Computed values

tantalum(IV) carbide (Fm-3m, #225), vacancy-mediated platinum diffusion, at a C lattice site with a paired C vacancy, rich limits bounded by the pure elements or by spontaneously forming vacancies, no competing compounds included
functional: PBEsol on r2SCAN geometries
remark: the same calculation in r2SCAN missed its lab check; diffusion in real samples may be far faster
activation energy of diffusion with equilibrium vacancies, Ta-rich: 3.23 eV
activation energy of diffusion with equilibrium vacancies, C-rich: 3.66 eV

α-cristobalite SiO2(101) slab bearing 4.9 single silanols (≡Si-OH) per square nanometer of surface, band of the Si-O stretch of O bonded to Hf and Si (mixed with the motion of the slab's own bonds; one mode per cell) at the reacting site after the step O-H* + Hf(MeCp)2Me(OMe) → O-Hf(MeCp)2(OMe)* + CH4, in-plane cell area of 1.6 nm²
functional: DFT (PBEsol)
remark: not checked against measurements; the product may have lower forms; rough, from few k-points
per-cell infrared absorption intensity summed over x and y in the surface plane: 55 km/mol

wurtzite AlN with Sc on 16.7% of the cation sites, (0001) film at +1% biaxial strain, one quasi-random Al40Sc8N48 cell, uniform polarization reversal through the layered hexagonal structure
functional: DFT-LDA
Ps along c (ΔP/2): 117.6 μC/cm²

LiRuGa2 (Fm-3m, #225)
functional: RPBE
remark: not checked against measurements
ballistic conductance per unit area across the (001) plane: 0.847 ×10¹⁵ S/m²
ballistic conductance per unit area across the (110) plane: 0.836 ×10¹⁵ S/m²
ballistic conductance per unit area across the (111) plane: 0.830 ×10¹⁵ S/m²
mean ballistic G/A, averaged over all planes: 0.840 ×10¹⁵ S/m²

an O vacancy with added 2 H near the interface of amorphous Al2O3 on amorphous InGaZnO4, 2.4 Å into the amorphous InGaZnO4 from interface 1
functional: TASK
remark: one site in one model; the passivant doesn't stay bonded at the defect; a nearby site is lower; a lower state of another sort isn't counted; includes a wider rearrangement of the stack; the same calculation in HSE06 missed its lab check
Fermi level above the amorphous InGaZnO4 VBM at which charge states +4 and +2 have equal formation energy: 1.02 eV

CH3CCH on (131)-oriented C54 TiSi2 with a mixed Si/Ti terminating layer (crystal axes chosen so that a < b < c)
functional: rev-vdW-DF2
change in zero-point energy upon adsorption: 0.08 eV
net charge of the adsorbed species by Bader analysis: -1.57 e
work function change upon adsorption at one adsorbate per 1.11 nm²: -0.27 eV
highest unscaled harmonic adsorbate frequency ω_max: 2975 cm⁻¹

ZB gallium monoarsenide, point defect H_i, charge 0, spin 1/2, about C3v symmetry, nucleus: As with 1 H at 1.71 Å and 3 Ga at 2.42 Å, with the most spin
functional: r2SCAN on HSE06 geometries
remark: this charge is never the stable one
CQ(⁷⁵As): 67.0 MHz
net unpaired spin inside the atomic Voronoi polyhedron: 0.333 electrons

diamond cubic elemental silicon (Fd-3m, #227), Zn_Si-Zn_Si, charge 0, spin 1, about D3d symmetry, nucleus: Zn with 3 Si at 2.38 Å and 1 Zn at 2.80 Å, part of the defect, 2.38 Å from the atom with the most spin, mean of 2 alike
functional: DD-PBE0 on HSE06 geometries
remark: the ground state is unsure; probably depends on the cell's size; the isotropic part lacks core polarization
isotropic hyperfine coupling constant of ⁶⁷Zn: -11.1 MHz
⁶⁷Zn anisotropic hyperfine constant b (A∥ = a + 2b): -2.84 MHz

Al single atom on defective free-standing 1H-MoSe2 monolayer with a four-atom vacancy (1 Mo + 3 neighbouring Se) cut from the upper side, relaxed adsorption geometry, approach from above
functional: r2SCAN+rVV10
Bader effective charge of Al, positive for electron loss: 1.75 e
Hirshfeld spin moment of Al: 0.05 μB
spin moment of the whole cell (N↑ − N↓): 1 μB
shortest Al-Se distance: 2.38 Å
shortest Al-Mo distance: 2.67 Å

a 2-atom Cu cluster on monolayer 1T-HfS2, lowest heaped or upright form
functional: r2SCAN+rVV10
min. d(Cu–Cu), intracluster: 2.27 Å
nearest-neighbour distance to surface S: 2.25 Å
net atomic charge summed over the cluster, Bader method: 0.33 e
net spin magnetisation of the cluster by Hirshfeld partitioning: 0.0 μB
energy to detach the cluster from the support with its shape held frozen (positive if bound): 1.94 eV

gaseous Mo(NtBu)Me⁺, triplet, cation of: (tert-butylimido)(methyl)molybdenum
functional: ωB97X-D3(BJ)
ZPE: 4.417 eV

Si3Ge:Bi (P-4m2, [Bi] = 7.5×10²⁰ cm⁻³, 2.08% of Si sites), ordered alloy, periodic array of neutral dopants, site beside 2 Si and 2 Ge, at the undoped r2SCAN lattice, site symmetry mm2, no spin-orbit coupling
functional: LAK on r2SCAN geometries
remark: the same calculation in HSE06 missed its lab check; another form is close in energy, and other methods may prefer it; the sampled k-points may miss some valleys
EF − EV: 1.210 eV
optical m* for n-type carriers: 0.465 m0
ωp (unscreened): 1.49 eV

H adsorbed on free-standing single-layer 2H-MoTe2
functional: r2SCAN+rVV10
remark: the same atoms are lower as another defect; such values missed their lab check
donor level (+1/0) above Ev: 0.73 eV
donor level (+1/0) below Ec: 0.44 eV
CTL (+1/0) w.r.t. vacuum: -4.35 eV
acceptor level (0/-1) above Ev: 1.17 eV
acceptor level (0/-1) below Ec: 0.00 eV
CTL (0/-1) w.r.t. vacuum: -3.90 eV

low-density a-InGaZnO4 (ρ = 4.75 g/cm³), O atom (bonded to 3 In; 2.94 Å from the defect) at an O vacancy holding two H (charge 0; as two H on metals; the missing O was bonded to 2 In, 1 Ga and 1 Zn; nearest metals In at 2.0 Å, Ga at 2.3 Å, In at 2.5 Å, Zn at 2.5 Å and Zn at 3.4 Å)
functional: HSE06 on r2SCAN geometries
remark: such values missed their lab check; a learned potential made the glass
¹⁷O quadrupole coupling C_Q (eQV_zz/h): 5.81 MHz

ferroelectric lithium metaniobate (R3c, #161), point defect W_i
functional: r2SCAN with HSE06 band edges
remark: a lower state may be missing; a further charge may be stable
lowest stable charge state: 0.00 e

N-precovered Ir(211) (3.7 N per nm²) with adsorbed IrF, in-plane cell area 1.09 nm²
functional: rev-vdW-DF2
shortest Ir-Ir bond length at the adsorbate/surface interface: 2.58 Å
d(Ir–F) in the adsorbate: 1.89 Å

ZrAl (Cmcm), Zr-Al divacancy
functional: r2SCAN + transition-state theory with r2SCAN vibrations
remark: this method missed its lab check on diffusion in compounds; a lower path may exist; uses lower magnetic states in which it wasn't relaxed
log10 of the defect diffusion coefficient along the c axis in cm²/s at 300 °C: -10.9

Al at the (11-21)[1-100] symmetric tilt grain boundary in hcp Ru, on Ru sites, solute coverage 4.77 atoms/nm²
functional: DFT (r2SCAN)
remark: the solute changed the boundary's structure
minimum Al-Ru distance: 2.43 Å
Bader partial charge on the Al solute: 2.10 e
increase in normal expansion over the pure, solute-free grain boundary: -0.04 Å

Co + Br system (two neutral atoms in free space), lowest electronic state found, head-on collision, vs. center-of-mass energy
functional: scalar-relativistic Hartree-Fock
remark: not checked against measurements
distance of closest approach at 1000 eV: 0.571 Å
distance of closest approach at 3000 eV: 0.3962 Å

O site occupied by Cl in a stack of amorphous SiO2 between two Ru(0001) contacts with an extra 1.1 O per nm², 2.1 Å from the outermost atomic plane of the electrode at interface 1, coordinated by 1 Ru and 1 Si, 10.5×10¹³ cm⁻²
functional: DFT (PBEsol)
remark: one site in one model; the defect moves or rebonds away from this site; not checked against measurements
formation energy at the metal gate Fermi level, chemical potentials from Cl2 and O2 molecules: 0.96 eV

amorphous phase of In-Ga-Zn-O with 3:2:1 cation stoichiometry, O atom (bonded to 2 In, 1 Ga and 1 Zn; to 1 In, 1 Ga and 1 Zn without the defect; 3.71 Å from the defect) at an O vacancy (charge 0; the missing O was bonded to 2 In and 1 Zn; nearest metals In at 1.6 Å, In at 2.3 Å, Ga at 2.8 Å, Zn at 2.9 Å and Ga at 3.4 Å)
functional: LAK on r2SCAN geometries
remark: such values missed their lab check; a learned potential made the glass
¹⁷O quadrupole coupling C_Q (eQV_zz/h): 3.41 MHz

rupture of the Zr–O linkage of Zr(OH)3-OZr(OH)3 (a molecular model of ZrO2) in water on attack by HO2⁻ (whose O–O linkage stays intact), plus 3 explicit H2O, etchant conc. 1 M, route beginning with attachment of the incoming group to the metal
functional: r2SCAN-D4/SMD//B3LYP-D4
remark: this method missed its lab check; the metal has fewer neighbors than in many solids, so may react far more easily than its film; the metal may hold too few waters; ωB97M-V's barriers on metals are below measured ones; forms with a further bridge, which can be much lower, were left out
activation free energy at 25 °C (largest rise from the reactants or any earlier minimum): 45.9 kJ mol⁻¹
base-10 logarithm of the per-bond Eyring rate in s⁻¹ at 25 °C and an etchant concentration of 1 mol L⁻¹: 4.8

short-circuited Pt(001)/PbTiO3(001)/Pt(001) capacitor with a tetragonal P4mm film, 17 cation planes thick, ending in PbO, fcc Pt strained to fit the film, abrupt single-domain model, with Ca in place of all the outermost cations at its top interface, polarized toward the top interface
functional: r2SCAN+rVV10
remark: not checked against measurements; carriers spilled into the film in r2SCAN+rVV10, so barriers and fields reflect a pinned band edge, not the interface
out-of-plane polarisation at the film centre normalised to the bulk value: 63 %

hexagonal gallium mononitride, point defect Cr_Ga, charge +1, spin 1, about C3v symmetry, nucleus: Ga with 4 N at 1.93 to 2.00 Å, 3.18 Å from the atom with the most spin, mean of 3 alike
functional: DD-PBE0 on HSE06 geometries
⁶⁹Ga quadrupolar coupling constant CQ: 17.7 MHz
net unpaired spin inside the atomic Voronoi polyhedron: 0.007 electrons